Compound	Symmetry	System	Functional	Result
ScInCrF<sub>6</sub>	C2, no. 5	F<sub>i</sub>[0], 27 atoms per supercell	DFT (PBEsol)	calculated HOMO-LUMO gap 0.369 eV
ScZrSi	P4/nmm, no. 129	(100) face, thickness t = 8.0 Å	r2SCAN meta-GGA	density of states N(E) averaged over approximately E<sub>F</sub> ± 0.2 eV 0.947 states/eV per atom
TiNb<sub>14</sub>Al	P4/mmm, no. 123	V<sub>Nb</sub>[0] (site 1 of 5), 32-atom supercell, referenced to the pure elements	r2SCAN meta-GGA	ΔE<sub>f</sub> 2.55 eV
YCo<sub>4</sub>Sn<sub>6</sub>	I-42m, no. 121	-	r2SCAN meta-GGA	atomic volume 18.8 Å³ per atom
KLiMnCl6	P312	(11-20) surface, 9.3 Å film	DFT (PBEsol)	maximum site-projected spin moment 2.761 μB
ZrPdIn<sub>2</sub>	Cmcm, no. 63	(110) face, thickness t = 8.1 Å	r2SCAN meta-GGA	electron work function 3.46 eV
GeSi4	I41/amd	(101) surface, 11.5 Å film, hydrogen-capped	r2SCAN meta-GGA	γ (relative to bulk and molecular H<sub>2</sub>) 0.177 J/m2
LiNi<sub>2</sub>IO<sub>6</sub>	R3, no. 146	V<sub>Li</sub>[0], 40-atom supercell, referenced to the pure elements	DFT (PBEsol)	ΔE<sub>f</sub> 3.84 eV